Formula, Symmetry, Case, Functional, Remark, Voronoi spin population of the atom [electrons], Atomic s spin population ρs (PAW sphere) [electrons], p-projected spin magnetization within the atom's PAW sphere [electrons], Integrated d spin density inside the atomic PAW sphere [electrons]
monoclinic HfO2, P21/c, "N on O's site next to Sc on Hf's site, charge -1, spin 1/2, on the O site with 4 Hf at a mean 2.20 Å, about C1 symmetry, nucleus: Hf with 6 O at 2.08 to 2.24 Å and 1 N at 2.19 Å, 2.19 Å from the atom with the most spin", HSE, this charge is never the stable one, -0.007, -0.001, -0.001, -0.008